RuPtSb₆ (C2/m); r²SCAN+rVV10; shortest Ru–Sb bond length: 2.60 Å; shortest Pt–Sb bond length: 2.66 Å
C₁₈H₂₈CoF₆O₆ (P1̄); r²SCAN+rVV10; shortest H–O bond length: 0.98 Å; shortest H–C bond length: 1.08 Å; shortest C–O bond length: 1.26 Å; shortest C–F bond length: 1.34 Å; d_NN(C–C): 1.38 Å; shortest Co–O bond length: 2.01 Å
Cs₃IBr (P2₁/m); r²SCAN+rVV10; shortest Cs–Br bond length: 3.63 Å; shortest Cs–I bond length: 3.82 Å
CoNi₃P₂ (Ibam); r²SCAN; shortest Ni–P bond length: 2.13 Å; shortest Co–P bond length: 2.20 Å
CaCu5-type NdIr₅; r²SCAN; d_NN(Ir–Ir): 2.64 Å; shortest Nd–Ir bond length: 3.07 Å
BiCoS (P2₁3); r²SCAN; shortest Co–S bond length: 2.34 Å; shortest Bi–Co bond length: 2.61 Å
C₇H₁₃CoN₁₂ (P1̄); r²SCAN+rVV10; shortest N–H bond length: 1.02 Å; shortest C–H bond length: 1.08 Å; d_NN(N–N): 1.15 Å; shortest C–N bond length: 1.34 Å; shortest Co–N bond length: 1.94 Å
Cs3Pm2BiS6 (C2/m); r²SCAN+rVV10; shortest Pm–S bond length: 2.84 Å; shortest Bi–S bond length: 2.85 Å; shortest Cs–S bond length: 3.47 Å
Cs2NiF5 (P4/mmm); r²SCAN+U; shortest Ni–F bond length: 1.82 Å; shortest Cs–F bond length: 3.08 Å
Y2NiRh3 (R-3m); r²SCAN; shortest Ni–Rh bond length: 2.57 Å; shortest Y–Rh bond length: 2.96 Å
RbFeZrSe3 (P21/m); r²SCAN+rVV10; shortest Fe–Se bond length: 2.42 Å; shortest Zr–Se bond length: 2.70 Å; shortest Rb–Se bond length: 3.36 Å
Cs₃TaF₈ (P6₃mc); r²SCAN; shortest Ta–F bond length: 1.96 Å; shortest Cs–F bond length: 3.00 Å
KNi₂(SeO₄)₂(OH)·H₂O (Cm); r²SCAN+U; shortest H–O bond length: 0.97 Å; shortest Se–O bond length: 1.62 Å; shortest Ni–O bond length: 2.00 Å; shortest K–O bond length: 2.71 Å
Np2PuS6 (Immm); r²SCAN; shortest Np–S bond length: 2.80 Å; shortest Pu–S bond length: 2.81 Å
NaBaEuSi₃O₉ (P2₁2₁2₁); r²SCAN; shortest Si–O bond length: 1.59 Å; shortest Eu–O bond length: 2.28 Å; shortest Na–O bond length: 2.33 Å; shortest Ba–O bond length: 2.72 Å
La₆CmO₁₂ (R3̄); r²SCAN; shortest Cm–O bond length: 2.10 Å; shortest La–O bond length: 2.35 Å
MgCo₂Si (P4/mmm); r²SCAN; shortest Co–Si bond length: 2.35 Å; shortest Mg–Co bond length: 2.63 Å
SrRuRh2Ga4 (R-3m); r²SCAN; shortest Rh–Ga bond length: 2.52 Å; shortest Ru–Ga bond length: 2.52 Å; shortest Sr–Ga bond length: 3.23 Å
CuTeSe₃ (P1̄); r²SCAN+rVV10; shortest Cu–Se bond length: 2.38 Å; shortest Te–Se bond length: 2.51 Å
Cs₂KSn₂Br₇ (I4/mmm); r²SCAN+rVV10; shortest Sn–Br bond length: 2.88 Å; shortest Cs–Br bond length: 3.54 Å; shortest K–Br bond length: 3.95 Å
CdSn₂F₆ (P1̄); r²SCAN+rVV10; shortest Sn–F bond length: 2.06 Å; shortest Cd–F bond length: 2.26 Å
C₇H₈N₂O₂ (Cc); r²SCAN+rVV10; shortest H–N bond length: 1.01 Å; shortest C–H bond length: 1.08 Å; shortest O–N bond length: 1.25 Å; shortest C–N bond length: 1.34 Å; d_NN(C–C): 1.37 Å
SnF₄ (I4₁/amd); r²SCAN; shortest Sn–F bond length: 1.99 Å
Ca₂Au₃Ga₄ (Cmce); r²SCAN; shortest Au–Ga bond length: 2.62 Å; shortest Ca–Ga bond length: 3.13 Å